Calculated properties

With r²SCAN, we obtain for AgBi2S3Cl (P21/m) a B0 of 51 GPa.